DFT results

crystal	space group	theory	remark	formation energy referenced to the P4/mmm phases of V3Cr and Ta3Cr [meV per atom]
Ta5VCr2 intermetallic	I4/mmm	AM05	doubtful: it includes the strain energy of another functional's geometry	18.41
Ta2VCr intermetallic	P4/mmm	RPA@r2SCAN	doubtful: it includes the strain energy of another functional's geometry	7.340